Hf3ZrC2 (space group Pm) (+2% uniaxial strain along [010]) was studied in GGA-PBEsol, where its cell volume per atom equals 16.3 Å^3/atom.